| Formula | Symmetry | Method | Result |
|---|---|---|---|
| triclinic C$_4$H$_{18}$N$_2$O$_9$P$_2$Zn | P$\bar{1}$ | r2SCAN+rVV10 | elastic constant (C44) 5.3 GPa; elastic constant (C55) 10.8 GPa; elastic constant (C66) 14.4 GPa; elastic constant (C14) 0.7 GPa; elastic constant (C15) -0.3 GPa; elastic constant (C16) 3.8 GPa |
| monoclinic Ca$_2$MgRhO$_6$ | C2/m | r²SCAN | bulk over shear modulus 2.22; longitudinal sound speed 7.20 km/s; transverse sound speed 3.82 km/s; mean sound speed 4.27 km/s; Debye temperature 565 K; minimum lattice thermal conductivity 1.6 W/(m K) |